At the MACE-MPA-0 (machine-learned potential) level, Ga3P2As (P3m1) shows a c44 of 37.26 GPa, an isotropic Poisson ratio (VRH) of 0.274, a H_V (empirical estimate) of 6.232 GPa, a polycrystalline longitudinal elastic wave velocity v_l of 5.488 km s⁻¹, a polycrystalline shear wave velocity of 3.062 km s⁻¹ and a Debye temperature derived from elastic moduli of 363.6 K.
According to GGA-PBEsol, orthorhombic Si2GeO6 (No. 21) ((100) in-plane biaxial strain of +1%) has an a-axis lattice constant of 5.093 Å, a b of 9.135 Å, a c of 5.724 Å, a crystal density of 2.804 g/cm³, a mean nearest-neighbor separation of 1.633 Å and a minimum first-shell distance around Ge of 1.737 Å.